DFT results

PET-OMat-S (machine-learned potential) predicts that Mo₂In₃Sb (space group No. 42) has a shear modulus (VRH average) of 39.94 GPa, a modulus of elasticity (Hill average) of 102.9 GPa, a Poisson's ratio from the Hill-averaged bulk and shear moduli of 0.288, a speed of sound (longitudinal, polycrystalline) of 3.987 km/s, an isotropic aggregate VS of 2.176 km/s and a Debye characteristic temperature from elastic data of 259.5 K.
GGA-PBEsol gives Ba₂InAsO₆ (space group No. 225) a shear modulus (VRH average) of 90.94 GPa, a modulus of elasticity (Hill average) of 226.4 GPa, an elastic stiffness constant C11 of 259.8 GPa, an elastic stiffness constant C12 of 91.60 GPa, an elastic stiffness constant C44 of 95.83 GPa and a Poisson's ratio from the Hill-averaged bulk and shear moduli of 0.244.
GGA-PBEsol gives In₃PAs₂ (space group No. 36) a shear modulus (VRH average) of 27.21 GPa, a modulus of elasticity (Hill average) of 70.65 GPa, a Poisson's ratio from the Hill-averaged bulk and shear moduli of 0.298, a theoretical Vickers hardness (Hv, empirical model) of 4.109 GPa, a speed of sound (longitudinal, polycrystalline) of 4.209 km/s and an isotropic aggregate VS of 2.257 km/s.
MACE-MPA-0 (machine-learned potential) gives V₄AuC₂S (space group No. 187) a shear modulus (VRH average) of 73.20 GPa, a modulus of elasticity (Hill average) of 193.5 GPa, an elastic stiffness constant C11 of 286.8 GPa, an elastic stiffness constant C12 of 109.5 GPa, an elastic stiffness constant C13 of 137.8 GPa and an elastic stiffness constant C33 of 287.7 GPa.
PET-MAD-S 1.6+D3(BJ) (machine-learned potential) predicts that Cs₃SbS₃ (space group No. 160) has a shear modulus (VRH average) of 6.92 GPa, a modulus of elasticity (Hill average) of 18.06 GPa, an elastic stiffness constant C11 of 21.03 GPa, an elastic stiffness constant C12 of 6.57 GPa, an elastic stiffness constant C13 of 14.78 GPa and an elastic stiffness constant C33 of 38.77 GPa.
MACE-MPA-0 (machine-learned potential) gives Co₄HfZrSi₄ (space group No. 65) a shear modulus (VRH average) of 101.0 GPa, a modulus of elasticity (Hill average) of 257.1 GPa, a Poisson's ratio from the Hill-averaged bulk and shear moduli of 0.273, a speed of sound (longitudinal, polycrystalline) of 6.534 km/s, an isotropic aggregate VS of 3.649 km/s and a Debye characteristic temperature from elastic data of 507.6 K.
GGA-PBEsol predicts that HP3-SiS₂ has a shear modulus (VRH average) of 19.41 GPa, a modulus of elasticity (Hill average) of 46.99 GPa, an elastic stiffness constant C11 of 54.58 GPa, an elastic stiffness constant C12 of -3.38 GPa, an elastic stiffness constant C13 of 26.60 GPa and an elastic stiffness constant C33 of 48.32 GPa.
PET-OMat-S (machine-learned potential) gives Ti₄Ni₃ (space group No. 191) a shear modulus (VRH average) of 61.09 GPa, a modulus of elasticity (Hill average) of 159.9 GPa, an elastic stiffness constant C11 of 254.5 GPa, an elastic stiffness constant C12 of 81.97 GPa, an elastic stiffness constant C13 of 89.73 GPa and an elastic stiffness constant C33 of 222.8 GPa.
HSE predicts that Hf₃VAl₂C₂ (space group No. 156) has a shear modulus (VRH average) of 107.5 GPa, a modulus of elasticity (Hill average) of 257.7 GPa, an elastic stiffness constant C11 of 273.3 GPa, an elastic stiffness constant C12 of 51.01 GPa, an elastic stiffness constant C13 of 91.16 GPa and an elastic stiffness constant C33 of 272.6 GPa.
GGA-PBEsol gives W₃Si₂Ge₄ (space group No. 5) a shear modulus (VRH average) of 121.0 GPa, a modulus of elasticity (Hill average) of 302.8 GPa, a maximum zone-centre phonon frequency ω_max of the modelled cell of 359.6 cm^-1, a formation energy referenced to the P6222 phases of WSi₂ and WGe₂ of 25.15 meV atom⁻¹, a Poisson's ratio from the Hill-averaged bulk and shear moduli of 0.251 and a speed of sound (longitudinal, polycrystalline) of 5.620 km/s.
PET-OMAD-S (machine-learned potential) gives Y₂ZnAl (space group No. 44) a shear modulus (VRH average) of 28.71 GPa, a modulus of elasticity (Hill average) of 73.92 GPa, a ΔE (vs. Fm3̄m phase) of 69.18 meV atom⁻¹, a Poisson's ratio from the Hill-averaged bulk and shear moduli of 0.287, a speed of sound (longitudinal, polycrystalline) of 4.368 km/s and an isotropic aggregate VS of 2.387 km/s.
r²SCAN gives chalcopyrite CuBS₂ a shear modulus (VRH average) of 69.19 GPa, a modulus of elasticity (Hill average) of 174.8 GPa, an elastic stiffness constant C11 of 188.4 GPa, an elastic stiffness constant C12 of 88.43 GPa, an elastic stiffness constant C13 of 93.59 GPa and an elastic stiffness constant C33 of 179.2 GPa.
PET-OMat-S (machine-learned potential) gives KNaSrSn (space group No. 216) a shear modulus (VRH average) of 11.45 GPa, a modulus of elasticity (Hill average) of 28.42 GPa, an elastic stiffness constant C11 of 30.95 GPa, an elastic stiffness constant C12 of 11.94 GPa, an elastic stiffness constant C44 of 12.97 GPa and a Poisson's ratio from the Hill-averaged bulk and shear moduli of 0.241.
PET-OMat-S (machine-learned potential) predicts that Ru₂TiAl₃ (space group No. 38) has a shear modulus (VRH average) of 75.17 GPa, a modulus of elasticity (Hill average) of 193.9 GPa, a maximum zone-centre phonon frequency ω_max of the modelled cell of 390.6 cm^-1, a formation energy referenced to the I4/mmm phases of RuAl₂ and RuTi₂ of 36.26 meV atom⁻¹, a Poisson's ratio from the Hill-averaged bulk and shear moduli of 0.289 and a speed of sound (longitudinal, polycrystalline) of 6.342 km/s.
LDA predicts that InAlPBi (space group No. 17) has a shear modulus (VRH average) of 25.87 GPa, a modulus of elasticity (Hill average) of 67.42 GPa, a Poisson's ratio from the Hill-averaged bulk and shear moduli of 0.303, a speed of sound (longitudinal, polycrystalline) of 3.974 km/s, an isotropic aggregate VS of 2.112 km/s and a Debye characteristic temperature from elastic data of 233.3 K.
GGA-PBEsol gives Cs₃KH₃Br (space group No. 47) a shear modulus (VRH average) of 6.94 GPa, a modulus of elasticity (Hill average) of 17.38 GPa, a maximum zone-centre phonon frequency ω_max of the modelled cell of 666.7 cm^-1, a Poisson's ratio from the Hill-averaged bulk and shear moduli of 0.252, a speed of sound (longitudinal, polycrystalline) of 2.593 km/s and an isotropic aggregate VS of 1.493 km/s.
GGA-PBEsol gives chalcopyrite NaPN₂ (space group No. 122) a shear modulus (VRH average) of 85.76 GPa, a modulus of elasticity (Hill average) of 212.0 GPa, an elastic stiffness constant C11 of 291.8 GPa, an elastic stiffness constant C12 of 40.31 GPa and an elastic stiffness constant C13 of 99.63 GPa.
GGA-PBEsol gives Ca₃Sn₂GeTe₆ (space group No. 1) a shear modulus (VRH average) of 21.20 GPa, a modulus of elasticity (Hill average) of 53.57 GPa, a maximum zone-centre phonon frequency ω_max of the modelled cell of 180.2 cm^-1, a formation energy referenced to the Pm phases of CaGeTe₂ and CaSnTe₂ of 0.865 meV atom⁻¹, a Poisson's ratio from the Hill-averaged bulk and shear moduli of 0.263 and a speed of sound (longitudinal, polycrystalline) of 3.494 km/s.
PET-OMat-S (machine-learned potential) predicts that Cs2CdSnI6 (space group Fm-3m) has a shear modulus (VRH average) of 6.47 GPa, a modulus of elasticity (Hill average) of 17.17 GPa, an elastic stiffness constant C11 of 28.81 GPa, an elastic stiffness constant C12 of 10.31 GPa, an elastic stiffness constant C44 of 5.08 GPa and a Poisson's ratio from the Hill-averaged bulk and shear moduli of 0.326.
GGA-PBEsol gives CsRbMg₂Cl₆ (space group No. 225) a shear modulus (VRH average) of 21.26 GPa, a modulus of elasticity (Hill average) of 53.01 GPa, a maximum zone-centre phonon frequency ω_max of the modelled cell of 281.7 cm^-1, a formation energy referenced to the Pm3̄m phases of RbMgCl₃ and CsMgCl₃ of 0.766 meV atom⁻¹, a Poisson's ratio from the Hill-averaged bulk and shear moduli of 0.247 and a speed of sound (longitudinal, polycrystalline) of 4.459 km/s.
MACE-MPA-0 (machine-learned potential) predicts that K₃Ta₂PO₉ (space group No. 164) has a shear modulus (VRH average) of 128.0 GPa, a modulus of elasticity (Hill average) of 312.4 GPa, an elastic stiffness constant C11 of 357.6 GPa, an elastic stiffness constant C12 of 102.9 GPa, an elastic stiffness constant C13 of 101.0 GPa and an elastic stiffness constant C33 of 352.9 GPa.
PET-OMat-S (machine-learned potential) gives Ru₂CoAl₃ (space group No. 123) a shear modulus (VRH average) of 99.41 GPa, a modulus of elasticity (Hill average) of 252.9 GPa, an elastic stiffness constant C11 of 276.2 GPa, an elastic stiffness constant C12 of 130.2 GPa, an elastic stiffness constant C13 of 138.8 GPa and an elastic stiffness constant C33 of 298.9 GPa.
SevenNet-l3i5+D3(BJ) (machine-learned potential) gives ZnGeTeO6 (space group P312) a shear modulus (VRH average) of 54.85 GPa, a modulus of elasticity (Hill average) of 145.0 GPa, an elastic stiffness constant C11 of 282.7 GPa, an elastic stiffness constant C12 of 139.9 GPa, an elastic stiffness constant C13 of 68.57 GPa and an elastic stiffness constant C33 of 169.8 GPa.
PET-MAD-S 1.6 (machine-learned potential) gives Cd₂Hg₃Zn₃Se₈ (space group No. 156) a shear modulus (VRH average) of 17.95 GPa, a modulus of elasticity (Hill average) of 48.20 GPa, an elastic stiffness constant C11 of 72.28 GPa, an elastic stiffness constant C12 of 38.99 GPa, an elastic stiffness constant C13 of 35.28 GPa and an elastic stiffness constant C33 of 97.75 GPa.
PET-MAD-S 1.6+D3(BJ) (machine-learned potential) gives CsAuS₂ (space group No. 127) a shear modulus (VRH average) of 14.93 GPa, a modulus of elasticity (Hill average) of 38.48 GPa, an elastic stiffness constant C11 of 38.99 GPa, an elastic stiffness constant C12 of 19.02 GPa, an elastic stiffness constant C13 of 14.18 GPa and an elastic stiffness constant C33 of 127.1 GPa.
GGA-PBEsol predicts that BaBiBO₄ (space group No. 12) has a shear modulus (VRH average) of 26.72 GPa, a modulus of elasticity (Hill average) of 68.51 GPa, a Poisson's ratio from the Hill-averaged bulk and shear moduli of 0.282, a speed of sound (longitudinal, polycrystalline) of 3.649 km/s and an isotropic aggregate VS of 2.011 km/s.
SevenNet-l3i5 (machine-learned potential) predicts that CaS₂ (space group No. 63) has a shear modulus (VRH average) of 16.84 GPa, a modulus of elasticity (Hill average) of 43.92 GPa, a Poisson's ratio from the Hill-averaged bulk and shear moduli of 0.304, a speed of sound (longitudinal, polycrystalline) of 4.960 km/s, an isotropic aggregate VS of 2.633 km/s and a Debye characteristic temperature from elastic data of 304.8 K.
PET-OMAD-S (machine-learned potential) gives Ge₅S₃Se₂ (space group No. 12) a shear modulus (VRH average) of 35.52 GPa, a modulus of elasticity (Hill average) of 90.56 GPa, a Poisson's ratio from the Hill-averaged bulk and shear moduli of 0.275, a speed of sound (longitudinal, polycrystalline) of 4.723 km/s, an isotropic aggregate VS of 2.632 km/s and a Debye characteristic temperature from elastic data of 321.5 K.
PET-OMat-S (machine-learned potential) predicts that Ta₅Ru₃ (space group No. 65) has a shear modulus (VRH average) of 90.79 GPa, a modulus of elasticity (Hill average) of 241.0 GPa, a Poisson's ratio from the Hill-averaged bulk and shear moduli of 0.327, a speed of sound (longitudinal, polycrystalline) of 4.812 km/s, an isotropic aggregate VS of 2.439 km/s and a Debye characteristic temperature from elastic data of 320.2 K.
PET-MAD-S 1.6 (machine-learned potential) predicts that InGa2AsP2 (space group I-4m2) has a shear modulus (VRH average) of 38.86 GPa, a modulus of elasticity (Hill average) of 97.75 GPa, an elastic stiffness constant C11 of 126.0 GPa, an elastic stiffness constant C12 of 24.51 GPa, an elastic stiffness constant C13 of 50.17 GPa and an elastic stiffness constant C33 of 103.7 GPa.
GGA-PBEsol predicts that Sc₈Si₃C₃ (space group No. 5) has a shear modulus (VRH average) of 47.56 GPa, a modulus of elasticity (Hill average) of 117.1 GPa, a maximum zone-centre phonon frequency ω_max of the modelled cell of 550.3 cm^-1, a Poisson's ratio from the Hill-averaged bulk and shear moduli of 0.231, a speed of sound (longitudinal, polycrystalline) of 6.288 km/s and an isotropic aggregate VS of 3.720 km/s.
PET-MAD-S 1.6 (machine-learned potential) gives RaSnF₆ (space group No. 148) a shear modulus (VRH average) of 20.89 GPa, a modulus of elasticity (Hill average) of 53.96 GPa, an elastic stiffness constant C11 of 81.71 GPa, an elastic stiffness constant C12 of 24.27 GPa, an elastic stiffness constant C13 of 18.27 GPa and an elastic stiffness constant C33 of 104.7 GPa.